{"formula": "tetragonal ZrO2", "sg": "#137", "case": "shear strain of +1.5% between the [001] and [100] directions", "xc": "rigid-ion Morse (force field)", "remark": "doubtful: this method may have relaxed the cell to another structure than the given one", "strain energy Es [meV atom⁻¹]": 0.858, "tangential stress [GPa]": 1.667}
{"formula": "tetragonal LaScAl2O6", "sg": "#123", "xc": "SevenNet-l3i5 (machine-learned potential)", "remark": "without LO-TO splitting", "top zone-centre optical mode [cm^-1]": 882}
{"formula": "monoclinic Ge13C3", "sg": "#8", "xc": "GFN1-xTB (tight binding)", "remark": "doubtful: it relaxed to a cell whose proportions differ from the given one's by over 8%", "volume per atom [Å³/atom]": 19.9}
{"formula": "CoNiO4", "case": "two-dimensional (2D) nanosheet, -1% uniaxial strain along the shortest lattice vector", "xc": "DFT-PBEsol", "work function Φ [eV]": 7.62}
{"formula": "WPtS4", "case": "two-dimensional (2D) nanosheet", "xc": "GFN1-xTB (tight binding)", "computed band gap [eV]": 0.00}
{"formula": "GaAlO3", "sg": "R-3", "xc": "rSCAN", "effective mass of electrons [m_0]": 0.33}
{"formula": "monoclinic CuInW2O8", "sg": "#3", "case": "-2% [001] uniaxial strain", "xc": "DFT-PBEsol", "maximum first-shell bond length around copper [angstrom]": 2.392}
{"formula": "Mg5ZnSe6", "sg": "R3", "xc": "DFT-PBE", "bulk modulus B0 [GPa]": 46}
{"formula": "rhombohedral V2Mn3CoGa2", "sg": "#160", "xc": "DFT-PBE", "remark": "doubtful", "computed band gap [eV]": 0.00}
{"formula": "hafnon (HfSiO4)", "case": "shear strain of +1.5% between the [110] and [001] directions", "xc": "DFT-PBEsol", "computed band gap [eV]": 5.36, "experiment": "unstrained HfSiO4 (amorphous): band gap 6.0 eV"}
{"formula": "SnSiO4", "sg": "Cmmm", "case": "on the lattice of TiSiO4", "xc": "GW (G₀W₀@PBE)", "computed band gap [eV]": 5.46}
{"formula": "rhombohedral Nb5CN4", "sg": "#166", "case": "under an applied pressure of 9 GPa", "xc": "AM05", "average DOS within approximately ±0.2 eV of the Fermi level [states/eV per atom]": 0.412}